DFT results

Calculations on In$_{2}$AlPAs$_{2}$ (space group P$\bar{3}$m1, trigonal) with r2SCAN yield a volume of 20.6 Å³/atom.

Calculations on the neutral Ba vacancy (VBa) in BaMg$_{4}$GeSi$_{2}$ (space group P4/mmm, tetragonal) (32 atoms per supercell, pure elements as reference) with LDA yield a defect formation energy of 3.21 eV.

Calculations on a NbNi$_{2}$Al$_{5}$(1 0 0) slab (space group I4/mmm, tetragonal) (7.9 Å thick film) with r2SCAN yield a calculated band gap of 0.00 eV.

Calculations on ordered In$_{0.75}$Ga$_{0.25}$Te$_{0.125}$Se$_{0.875}$ (space group Cm, monoclinic) with LDA yield a calculated band gap of 0.29 eV.

Calculations on a F-for-O substitution (F$_{O}$) (next to 1 Ti and 2 V) in TiVO$_{4}$ (space group I4$_{1}$md, tetragonal) (1 of 24 replaced) with PBEsol yield a substitution energy of -0.76 eV.

Calculations on a (110) film of Ti3W2Zn (about 9 Å thick) with HSE06 yield a density of states within about 0.2 eV of the Fermi level of 0.850 states/eV per atom.

With LDA, we obtain for SnZrBr$_{6}$ (space group R$\bar{3}$, rhombohedral) a mean electron mass of 0.52 m_e.

Calculations on TiMo$_{2}$Ge$_{6}$ (space group C222, orthorhombic) with r2SCAN yield a lattice constant a of 4.896 Å, a lattice constant b of 8.426 Å and a lattice constant c of 6.659 Å.